Calculated properties

crystal  symmetry  functional  result
Mg14CdZnO16  P4/mmm, tetragonal  r2SCAN  in-plane (ab) hole effective mass 6.5 m_e; c-axis hole effective mass 0.57 m_e
Ag2Cu2NpS4  C2/m, monoclinic  r2SCAN  effective hole mass parallel to b 0.31 m_e; c-axis hole effective mass 1.8 m_e; mh* normal to the bc plane 3.7 m_e